compound	space group	system	functional	remark	result
Mo(OH)Cl$_4$/t-MoSi$_2$(112) (Si-terminated)	-	-	r2SCAN+rVV10//rev-vdW-DF2	the same calculation in rev-vdW-DF2 missed its lab check	reaction energy to form it from solid molybdenum and gaseous HCl, H$_2$O and H$_2$ -4.67 eV
alpha-Al$_2$O$_3$	No. 167	defect pair of a vacant O site and O-site N (VO–NO), charge +3, atom: N with 1 O at 1.56 Å and 2 Al at 1.80 Å, part of the defect	PBEsol ΔSCF on r2SCAN geometries	such values missed their lab check	N 1s core-level shift with respect to N_O in the -1 charge state 5.00 eV
gaseous TiCl3(NHtBu)	-	name: (tert-butylamido)trichlorotitanium	ωB97M-V//ωB97X-D3(BJ)	not checked against measurements; the ion is at best metastable	adiabatic ionisation energy 8.93 eV
Y$_3$Rh$_3$Ga$_8$	No. 71	r²SCAN geometry, a < b < c setting	HSE06 + Boltzmann transport with a constant relaxation time	the same calculation in r2SCAN missed its lab check on Hall coefficients for a constant mean free path; the mean Hall coefficient's sign depends on the scattering that is assumed	initial slope dρ_H/dB of the ordinary Hall resistivity for B ∥ a at 295 K (negative if electron-like) -8.64 ×10⁻¹⁰ m³/C; low-field ordinary Hall constant at 295 K for a field applied along the b direction (positive if hole-like) -0.411 ×10⁻¹⁰ m³/C; initial slope dρ_H/dB of the ordinary Hall resistivity at 295 K for B ∥ c (negative if electron-like) 0.080 ×10⁻¹⁰ m³/C; direction-averaged ordinary low-field Hall coefficient R$_H$ at 295 K (negative for electrons) -2.99 ×10⁻¹⁰ m³/C